Calculated properties

## Y11Sn10 (I4/mmm), (101)-oriented surface, top layer 2 Sn, then Y
DFT (r2SCAN) results
outward displacement of the outermost Sn atoms relative to the slab centre: 0.02 Å

## sodalite-type Li4Al3Ge3O12Br, (110)-oriented surface, top layer half a layer of AlGe, then 2 O
DFT (r2SCAN) results
outward displacement of the outermost Al atoms relative to the slab centre: -0.54 Å
outward displacement of the outermost Ge atoms relative to the slab centre: 0.30 Å